First-principles data

1. Y8C2BiSb3 in Amm2, #38: DFT-r2SCAN mean distance from Bi to its 9 nearest neighbours 3.342 Å
2. Sc6Zn7 in R-3m: DFT-r2SCAN density of states within about 0.4 eV of the Fermi level 0.958 states/eV per atom
3. FeCuO in P4/nmm: DFT-r2SCAN (remark: not the ground state) net moment 1.29 μB per atom
4. Ti2CrIr in P4/mmm, #123: DFT-r2SCAN volume 14.2 Å³ per atom